Relaxed structures from a DFT study of the reaction Cu* + BF3(g) → [1 B in Cu's place, with 1 F adsorbed]* + CuF2(g) at a top Cu atom (originally bonded to 3 O) on bare CuO(111)

They can include metastable forms and reference structures, such as a clean host or a free molecule. Learned potentials proposed many of the starting structures, and made any amorphous part.

A slab (BCu63FO64, net moment 1 μB), relaxed in r2SCAN+rVV10 with the first 32 atoms held:
129
Lattice="11.4928 0 0 -4.6043 12.0532 0 0 0 27.5" pbc="T T F"
O -0.957 4.084 6
O 1.908 4.104 6.036
O 4.789 4.084 6
O 7.654 4.104 6.036
O -3.258 10.11 6.002
O -0.391 10.13 6.024
O 2.489 10.11 6.002
O 5.355 10.13 6.024
Cu 0.477 5.282 6.406
Cu 3.379 5.284 6.414
Cu 6.224 5.282 6.406
Cu 9.125 5.284 6.414
Cu -1.823 11.306 6.404
Cu 1.077 11.31 6.412
Cu 3.924 11.306 6.404
Cu 6.823 11.31 6.412
Cu 1.653 2.388 6.542
Cu 4.533 2.367 6.522
Cu 7.399 2.388 6.542
Cu 10.28 2.367 6.522
Cu -0.644 8.418 6.542
Cu 2.236 8.392 6.523
Cu 5.103 8.418 6.542
Cu 7.982 8.392 6.523
O 1.373 0.529 6.86
O 4.236 0.52 6.859
O 7.12 0.529 6.86
O 9.982 0.52 6.859
O 1.934 6.548 6.859
O 7.68 6.548 6.859
O -0.93 6.558 6.861
O 4.816 6.558 6.861
O 4.561 2.583 8.441
O 10.308 2.585 8.44
O 2.31 8.611 8.437
O 8.059 8.61 8.44
O 7.412 2.549 8.471
O 1.665 2.562 8.466
O -0.587 8.584 8.464
O 5.161 8.589 8.463
Cu 1.397 0.712 8.828
Cu 4.261 0.737 8.811
Cu 7.138 0.689 8.835
Cu 10.015 0.746 8.813
Cu -0.888 6.747 8.833
Cu 4.867 6.747 8.821
Cu 1.986 6.782 8.809
Cu 7.743 6.781 8.825
Cu 0.252 3.79 8.885
Cu 3.103 3.77 8.861
Cu 6.003 3.786 8.882
Cu 8.845 3.766 8.864
Cu -1.997 9.804 8.921
Cu 0.843 9.785 8.897
Cu 3.744 9.804 8.911
Cu 6.597 9.791 8.878
O 1.688 4.977 9.341
O 4.543 4.95 9.348
O -1.208 4.95 9.354
O 7.436 4.975 9.352
O 2.286 10.938 9.424
O -3.46 10.965 9.383
O -0.568 10.984 9.389
O 5.179 10.99 9.361
O 1.421 1.045 10.748
O 4.265 1.007 10.734
O 7.163 1.018 10.745
O 2.033 7.047 10.747
O 4.951 7.051 10.743
O 10.032 1.004 10.753
O -0.806 7.042 10.768
O 7.816 7.037 10.772
Cu -0.033 2.197 11.213
Cu 2.857 2.219 11.223
Cu 5.702 2.186 11.182
Cu 8.6 2.194 11.225
Cu 3.487 8.201 11.243
Cu 0.615 8.262 11.247
Cu -1.181 5.247 11.269
Cu 7.458 5.23 11.286
Cu 1.716 5.251 11.27
Cu 4.6 5.26 11.261
Cu 6.399 8.233 11.262
Cu -2.238 8.252 11.26
Cu -0.526 11.238 11.344
Cu 5.209 11.246 11.298
Cu -3.406 11.289 11.303
Cu 2.311 11.267 11.353
O 4.293 3.416 11.639
O 10.03 3.395 11.639
O 1.4 3.425 11.677
O 7.136 3.385 11.662
O -0.806 9.415 11.699
O 4.929 9.408 11.673
O 7.814 9.453 11.7
O 2.111 9.402 11.789
O -1.221 5.378 13.235
O 7.412 5.446 13.248
O 4.584 5.455 13.225
O 2.289 11.627 13.232
O -0.404 11.703 13.172
O 1.737 5.555 13.254
O -3.343 11.512 13.251
O 5.237 11.48 13.252
Cu 1.518 9.274 13.528
Cu 10.068 3.532 13.564
Cu 1.497 3.648 13.59
Cu 4.385 3.616 13.565
Cu 7.141 3.604 13.581
Cu 3.143 6.789 13.619
Cu -3.556 9.629 13.614
Cu 4.858 9.655 13.576
Cu -0.169 0.689 13.706
Cu 2.711 0.737 13.666
Cu 8.392 0.707 13.698
Cu 5.558 0.785 13.671
Cu 0.268 6.602 13.68
Cu 8.854 6.649 13.74
Cu 5.982 6.746 13.681
O 7.467 7.894 14.045
O 9.88 1.837 14.115
O 1.274 1.92 14.073
O 4.521 7.932 14.09
O 4.188 1.923 14.152
O 6.955 1.905 14.19
O -1.112 7.681 14.296
B -0.756 8.908 14.798
O 0.498 9.288 15.018
F -1.823 9.715 15.127

A slab (BCu63FO64, net moment 1 μB), relaxed in r2SCAN+rVV10 with the first 32 atoms held:
129
Lattice="11.4928 0 0 -4.6043 12.0532 0 0 0 27.5" pbc="T T F"
O -0.957 4.084 6
O 1.908 4.104 6.036
O 4.789 4.084 6
O 7.654 4.104 6.036
O -3.258 10.11 6.002
O -0.391 10.13 6.024
O 2.489 10.11 6.002
O 5.355 10.13 6.024
Cu 0.477 5.282 6.406
Cu 3.379 5.284 6.414
Cu 6.224 5.282 6.406
Cu 9.125 5.284 6.414
Cu -1.823 11.306 6.404
Cu 1.077 11.31 6.412
Cu 3.924 11.306 6.404
Cu 6.823 11.31 6.412
Cu 1.653 2.388 6.542
Cu 4.533 2.367 6.522
Cu 7.399 2.388 6.542
Cu 10.28 2.367 6.522
Cu -0.644 8.418 6.542
Cu 2.236 8.392 6.523
Cu 5.103 8.418 6.542
Cu 7.982 8.392 6.523
O 1.373 0.529 6.86
O 4.236 0.52 6.859
O 7.12 0.529 6.86
O 9.982 0.52 6.859
O 1.934 6.548 6.859
O 7.68 6.548 6.859
O -0.93 6.558 6.861
O 4.816 6.558 6.861
O 4.592 2.577 8.441
O 10.337 2.581 8.441
O 2.279 8.615 8.44
O 8.027 8.607 8.441
O 1.692 2.562 8.461
O 7.442 2.555 8.47
O -0.612 8.581 8.465
O 5.126 8.588 8.465
Cu 1.411 0.707 8.807
Cu 4.287 0.729 8.813
Cu 7.155 0.707 8.834
Cu 10.027 0.743 8.814
Cu -0.895 6.745 8.84
Cu 4.851 6.746 8.826
Cu 1.97 6.786 8.82
Cu 7.726 6.78 8.824
Cu 0.28 3.792 8.885
Cu 3.13 3.768 8.858
Cu 6.029 3.784 8.889
Cu 8.876 3.766 8.872
Cu -2.023 9.798 8.914
Cu 0.817 9.787 8.894
Cu 3.714 9.811 8.903
Cu 6.563 9.786 8.872
O 1.717 4.975 9.346
O -1.181 4.947 9.367
O 4.569 4.944 9.352
O 7.462 4.972 9.357
O -3.492 10.956 9.361
O -0.595 10.977 9.389
O 2.258 10.965 9.389
O 5.151 10.99 9.364
O 1.476 1.03 10.709
O 4.338 0.984 10.734
O 7.222 1.019 10.763
O 10.077 0.992 10.757
O 1.994 7.048 10.763
O 7.772 7.049 10.776
O -0.83 7.051 10.772
O 4.907 7.056 10.752
Cu 0.021 2.183 11.19
Cu 2.92 2.194 11.194
Cu 5.768 2.177 11.214
Cu 8.66 2.198 11.238
Cu 3.436 8.211 11.239
Cu -1.071 5.238 11.288
Cu 1.773 5.226 11.282
Cu 4.633 5.243 11.267
Cu 7.525 5.233 11.291
Cu -2.282 8.24 11.271
Cu 6.349 8.228 11.29
Cu 0.573 8.266 11.284
Cu -0.567 11.218 11.345
Cu 5.203 11.24 11.303
Cu -3.418 11.291 11.262
Cu 2.313 11.278 11.316
O 4.352 3.388 11.632
O 10.099 3.391 11.638
O 1.462 3.38 11.655
O 7.21 3.4 11.689
O -0.869 9.409 11.732
O 2.039 9.442 11.703
O 4.879 9.409 11.69
O 7.762 9.457 11.77
O -0.928 5.346 13.247
O 1.905 5.431 13.237
O 4.688 5.389 13.222
O -3.29 11.624 13.182
O -0.518 11.726 13.157
O 7.59 5.486 13.277
O 2.325 11.481 13.289
O 5.282 11.473 13.264
Cu -3.115 9.711 13.512
Cu -1.284 3.528 13.567
Cu 1.552 3.609 13.578
Cu 4.337 3.575 13.557
Cu 7.3 3.606 13.608
Cu 2.01 9.606 13.622
Cu 5.051 9.618 13.594
Cu -0.166 0.703 13.703
Cu 5.555 0.741 13.705
Cu 8.419 0.663 13.712
Cu 2.7 0.767 13.673
Cu 3.376 6.717 13.682
Cu 6.211 6.653 13.667
Cu -2.477 6.556 13.765
Cu 0.472 6.637 13.751
O 9.889 1.839 14.117
O 1.293 1.891 14.131
O 7.016 1.891 14.099
O 1.93 7.838 14.065
O 4.893 7.879 14.096
O 4.096 1.897 14.176
O -1.056 7.648 14.357
B -1.123 8.921 14.886
O -2.271 9.572 15.096
F 0.064 9.491 15.235

A slab (BCu63FO64, net moment 1 μB), relaxed in r2SCAN+rVV10 with the first 32 atoms held:
129
Lattice="11.4928 0 0 -4.6043 12.0532 0 0 0 27.5" pbc="T T F"
O -0.957 4.084 6
O 1.908 4.104 6.036
O 4.789 4.084 6
O 7.654 4.104 6.036
O -3.258 10.11 6.002
O -0.391 10.13 6.024
O 2.489 10.11 6.002
O 5.355 10.13 6.024
Cu 0.477 5.282 6.406
Cu 3.379 5.284 6.414
Cu 6.224 5.282 6.406
Cu 9.125 5.284 6.414
Cu -1.823 11.306 6.404
Cu 1.077 11.31 6.412
Cu 3.924 11.306 6.404
Cu 6.823 11.31 6.412
Cu 1.653 2.388 6.542
Cu 4.533 2.367 6.522
Cu 7.399 2.388 6.542
Cu 10.28 2.367 6.522
Cu -0.644 8.418 6.542
Cu 2.236 8.392 6.523
Cu 5.103 8.418 6.542
Cu 7.982 8.392 6.523
O 1.373 0.529 6.86
O 4.236 0.52 6.859
O 7.12 0.529 6.86
O 9.982 0.52 6.859
O 1.934 6.548 6.859
O 7.68 6.548 6.859
O -0.93 6.558 6.861
O 4.816 6.558 6.861
O 4.596 2.557 8.44
O 10.34 2.594 8.439
O 2.273 8.618 8.439
O 8.025 8.613 8.439
O 1.692 2.567 8.461
O 7.45 2.562 8.463
O -0.621 8.588 8.473
O 5.125 8.589 8.467
Cu 1.419 0.719 8.817
Cu 4.28 0.7 8.826
Cu 7.164 0.714 8.82
Cu 10.036 0.754 8.811
Cu 4.845 6.739 8.828
Cu -0.898 6.755 8.841
Cu 1.968 6.784 8.811
Cu 7.719 6.777 8.812
Cu 0.284 3.798 8.89
Cu 3.137 3.76 8.864
Cu 6.027 3.778 8.888
Cu 8.88 3.777 8.874
Cu -2.034 9.802 8.928
Cu 0.812 9.782 8.917
Cu 3.713 9.817 8.891
Cu 6.563 9.798 8.866
O 1.724 4.975 9.35
O 5.148 11.001 9.349
O 4.572 4.936 9.355
O -1.173 4.963 9.376
O 7.459 4.97 9.356
O -3.489 10.977 9.357
O 2.253 10.973 9.37
O -0.606 10.932 9.507
O 1.5 1.044 10.728
O 4.351 1.005 10.725
O 7.243 1.027 10.736
O 10.099 1.003 10.749
O 1.988 7.048 10.752
O 7.75 7.029 10.752
O -0.854 7.1 10.788
O 4.888 7.052 10.752
Cu 0.039 2.192 11.206
Cu 2.947 2.221 11.211
Cu 5.78 2.203 11.172
Cu 8.68 2.206 11.226
Cu 3.432 8.223 11.215
Cu 6.332 8.235 11.233
Cu 1.785 5.222 11.282
Cu 4.63 5.237 11.292
Cu 7.494 5.208 11.293
Cu -1.108 5.261 11.296
Cu -2.32 8.211 11.277
Cu 0.588 8.228 11.343
Cu -3.415 11.307 11.27
Cu 2.311 11.303 11.286
Cu 5.2 11.254 11.289
Cu -0.524 11.283 11.442
O 10.117 3.406 11.639
O 7.779 9.455 11.635
O 1.476 3.39 11.667
O 4.378 3.391 11.665
O 7.224 3.37 11.666
O 4.87 9.421 11.669
O 2.016 9.461 11.66
O -0.844 9.397 12.215
O 1.886 5.436 13.237
O 7.529 5.444 13.242
O 4.694 5.49 13.242
O -3.371 11.538 13.201
O 5.262 11.482 13.243
O -0.369 11.837 13.203
O -1.056 5.388 13.262
O 2.329 11.548 13.258
Cu -1.342 3.548 13.572
Cu 1.579 3.603 13.589
Cu 7.213 3.619 13.641
Cu 0.443 6.626 13.644
B -1.063 9.068 13.552
Cu 4.957 9.646 13.589
Cu 2.093 9.664 13.579
Cu 7.772 9.68 13.556
Cu -0.148 0.715 13.698
Cu 8.444 0.696 13.71
Cu 2.738 0.813 13.708
Cu 5.612 0.839 13.731
Cu 4.504 3.662 13.673
Cu -2.504 6.641 13.675
Cu 3.299 6.748 13.702
Cu 6.125 6.742 13.69
O -0.98 7.811 14.026
O 1.844 7.909 14.016
O 7.603 7.912 14.011
O 9.906 1.852 14.111
O 4.721 7.943 14.146
O 1.288 1.914 14.156
O 7.05 1.893 14.189
O 4.262 1.981 14.293
F -1.521 9.977 14.435

A slab (BCu63FO64, net moment 1 μB), relaxed in r2SCAN+rVV10 with the first 32 atoms held:
129
Lattice="11.4928 0 0 -4.6043 12.0532 0 0 0 27.5" pbc="T T F"
O -0.957 4.084 6
O 1.908 4.104 6.036
O 4.789 4.084 6
O 7.654 4.104 6.036
O -3.258 10.11 6.002
O -0.391 10.13 6.024
O 2.489 10.11 6.002
O 5.355 10.13 6.024
Cu 0.477 5.282 6.406
Cu 3.379 5.284 6.414
Cu 6.224 5.282 6.406
Cu 9.125 5.284 6.414
Cu -1.823 11.306 6.404
Cu 1.077 11.31 6.412
Cu 3.924 11.306 6.404
Cu 6.823 11.31 6.412
Cu 1.653 2.388 6.542
Cu 4.533 2.367 6.522
Cu 7.399 2.388 6.542
Cu 10.28 2.367 6.522
Cu -0.644 8.418 6.542
Cu 2.236 8.392 6.523
Cu 5.103 8.418 6.542
Cu 7.982 8.392 6.523
O 1.373 0.529 6.86
O 4.236 0.52 6.859
O 7.12 0.529 6.86
O 9.982 0.52 6.859
O 1.934 6.548 6.859
O 7.68 6.548 6.859
O -0.93 6.558 6.861
O 4.816 6.558 6.861
O 4.583 2.576 8.446
O 10.331 2.584 8.437
O 2.286 8.613 8.439
O 8.025 8.609 8.443
O 1.687 2.558 8.466
O 7.432 2.558 8.465
O -0.616 8.592 8.465
O 5.131 8.581 8.471
Cu 1.411 0.721 8.836
Cu 4.279 0.749 8.83
Cu 7.161 0.715 8.829
Cu 10.032 0.753 8.82
Cu -0.901 6.737 8.808
Cu 4.839 6.731 8.84
Cu 1.982 6.769 8.803
Cu 7.704 6.769 8.806
Cu 0.275 3.781 8.898
Cu 3.122 3.757 8.89
Cu 6.016 3.775 8.907
Cu 8.867 3.762 8.871
Cu -2.032 9.82 8.879
Cu 0.825 9.798 8.864
Cu 3.723 9.814 8.898
Cu 6.564 9.796 8.874
O -1.188 4.939 9.361
O 4.56 4.929 9.394
O 1.708 4.962 9.36
O 7.45 4.96 9.358
O -3.488 10.975 9.364
O -0.594 10.995 9.357
O 2.261 10.973 9.368
O 5.154 11.002 9.365
O 2.017 7.029 10.732
O 7.712 7.021 10.742
O -0.854 7.062 10.715
O 1.479 1.034 10.762
O 4.321 0.983 10.792
O 7.239 1.028 10.754
O 10.085 1.025 10.762
O 4.879 7.045 10.765
Cu -2.345 8.181 11.179
Cu 0.606 8.21 11.192
Cu 3.433 8.218 11.229
Cu 6.309 8.236 11.239
Cu 0.023 2.207 11.262
Cu 2.915 2.21 11.307
Cu 5.767 2.164 11.256
Cu 8.675 2.221 11.259
Cu 1.723 5.227 11.298
Cu 4.609 5.234 11.324
Cu 7.473 5.216 11.296
Cu -1.132 5.285 11.285
Cu -0.573 11.24 11.3
Cu -3.459 11.288 11.284
Cu 2.324 11.286 11.287
Cu 5.183 11.272 11.308
O 7.765 9.429 11.643
O 1.438 3.405 11.729
O 4.391 3.385 11.738
O 7.203 3.381 11.69
O 10.097 3.456 11.681
O -0.886 9.396 11.685
O 2.002 9.441 11.657
O 4.862 9.435 11.676
B -0.897 9.559 13.119
O 7.511 5.471 13.247
O 1.722 5.552 13.199
O 2.369 11.487 13.25
O 4.601 5.442 13.266
O -1.126 5.611 13.26
O -3.486 11.436 13.252
O 5.204 11.509 13.268
O -0.692 10.911 13.381
Cu 7.229 3.633 13.597
Cu -1.355 3.692 13.591
Cu -2.549 6.824 13.646
Cu 0.311 6.872 13.638
Cu 2.083 9.64 13.586
Cu 7.703 9.606 13.575
Cu 4.894 9.656 13.6
Cu 2.611 0.522 13.716
Cu -0.211 0.719 13.681
Cu 5.61 0.686 13.697
Cu 8.411 0.74 13.706
Cu 4.192 3.539 13.661
Cu 1.609 3.65 13.667
Cu 3.198 6.722 13.724
Cu 6.034 6.703 13.694
O 4.088 1.65 13.911
O -1.076 8.442 13.866
O 1.27 1.838 13.998
O 9.888 1.948 14.041
O 1.796 7.941 14.111
O 4.638 7.925 14.08
O 7.493 7.895 14.089
O 7.007 1.925 14.151
F 2.948 3.953 15.073

A slab (BCu63FO64, net moment 1 μB), relaxed in r2SCAN+rVV10 with the first 32 atoms held:
129
Lattice="11.4928 0 0 -4.6043 12.0532 0 0 0 27.5" pbc="T T F"
O -0.957 4.084 6
O 1.908 4.104 6.036
O 4.789 4.084 6
O 7.654 4.104 6.036
O -3.258 10.11 6.002
O -0.391 10.13 6.024
O 2.489 10.11 6.002
O 5.355 10.13 6.024
Cu 0.477 5.282 6.406
Cu 3.379 5.284 6.414
Cu 6.224 5.282 6.406
Cu 9.125 5.284 6.414
Cu -1.823 11.306 6.404
Cu 1.077 11.31 6.412
Cu 3.924 11.306 6.404
Cu 6.823 11.31 6.412
Cu 1.653 2.388 6.542
Cu 4.533 2.367 6.522
Cu 7.399 2.388 6.542
Cu 10.28 2.367 6.522
Cu -0.644 8.418 6.542
Cu 2.236 8.392 6.523
Cu 5.103 8.418 6.542
Cu 7.982 8.392 6.523
O 1.373 0.529 6.86
O 4.236 0.52 6.859
O 7.12 0.529 6.86
O 9.982 0.52 6.859
O 1.934 6.548 6.859
O 7.68 6.548 6.859
O -0.93 6.558 6.861
O 4.816 6.558 6.861
O 4.575 2.567 8.439
O 10.315 2.596 8.441
O 2.3 8.611 8.438
O 8.047 8.612 8.437
O 1.672 2.563 8.465
O 7.43 2.566 8.466
O -0.599 8.583 8.473
O 5.148 8.59 8.464
Cu 1.384 0.716 8.823
Cu 4.251 0.709 8.813
Cu 7.127 0.719 8.825
Cu 9.999 0.758 8.811
Cu 4.877 6.741 8.821
Cu -0.872 6.751 8.842
Cu 2.001 6.773 8.811
Cu 7.752 6.777 8.816
Cu 0.264 3.795 8.892
Cu 3.118 3.761 8.864
Cu 6.011 3.783 8.887
Cu 8.862 3.782 8.876
Cu -2.014 9.798 8.928
Cu 0.836 9.776 8.91
Cu 3.732 9.817 8.892
Cu 6.583 9.796 8.87
O 4.556 4.943 9.351
O -1.186 4.964 9.379
O 1.705 4.969 9.351
O 7.443 4.976 9.362
O -3.473 10.969 9.374
O 2.269 10.971 9.373
O 5.167 10.999 9.35
O -0.581 10.931 9.481
O 1.381 1.048 10.74
O 4.233 1.03 10.698
O 7.122 1.048 10.743
O 9.979 1.019 10.749
O 2.091 7.02 10.748
O 4.99 7.046 10.74
O 7.851 7.029 10.757
O -0.762 7.085 10.789
Cu -0.08 2.198 11.21
Cu 2.823 2.226 11.215
Cu 5.66 2.206 11.208
Cu 8.562 2.218 11.238
Cu 3.53 8.21 11.208
Cu 6.432 8.234 11.236
Cu 1.749 5.213 11.287
Cu 7.471 5.225 11.292
Cu -1.127 5.265 11.3
Cu 4.615 5.257 11.274
Cu -2.215 8.21 11.308
Cu 0.692 8.214 11.309
Cu -3.423 11.303 11.297
Cu 2.292 11.301 11.296
Cu 5.187 11.257 11.289
Cu -0.574 11.296 11.404
O 10.002 3.424 11.641
O 1.354 3.395 11.68
O 4.25 3.426 11.659
O 7.103 3.398 11.686
O 2.117 9.436 11.651
O 4.966 9.409 11.658
O 7.876 9.446 11.654
O -0.766 9.392 12.183
O -0.55 11.928 13.12
O 1.806 5.419 13.245
O 4.64 5.479 13.227
O 7.48 5.456 13.24
O 2.289 11.524 13.248
O 5.198 11.483 13.243
O -1.118 5.406 13.27
O -3.402 11.52 13.253
B -0.695 9.057 13.537
Cu 1.453 3.599 13.606
Cu 4.317 3.649 13.601
Cu 7.203 3.619 13.61
Cu 10.086 3.556 13.574
Cu 4.907 9.646 13.58
Cu 2.095 9.652 13.579
Cu 7.766 9.665 13.569
Cu -0.235 0.696 13.716
Cu 8.351 0.698 13.703
Cu 2.612 0.859 13.714
Cu 5.506 0.86 13.742
Cu 0.36 6.622 13.683
Cu 3.234 6.727 13.671
Cu 6.058 6.746 13.68
Cu 8.919 6.673 13.653
O -1.12 7.873 14.018
O 1.789 7.875 13.978
O 7.529 7.918 14.027
O 9.823 1.854 14.087
O 4.645 7.935 14.11
O 1.152 1.921 14.197
O 6.99 1.928 14.192
O 4.064 2.033 14.312
F -0.086 9.866 14.425
